Simulation summary

SnO2 (P42/mnm) with Se on 1.04% of the O sites (5.7×10²⁰ cm⁻³), periodic array of neutral dopants, at the undoped r2SCAN lattice, site symmetry m, no spin-orbit coupling by TASK on r2SCAN geometries (remark: not checked against measurements; another form is close in energy, and other methods may prefer it) => calculated average second-lowest impurity-band energy in the gap above the valence-band edge 0.70 eV, calculated E − E_V at the bottom of the second-lowest in-gap impurity band 0.70 eV, calculated upper edge of the second-lowest in-gap impurity band relative to the VBM 0.71 eV, electron occupancy of the next-to-lowest impurity band in the gap 100 %, fraction of the second-lowest impurity band in the gap localized on Se 47 %, projection onto Se's neighbours of the second-lowest in-gap impurity band 5 %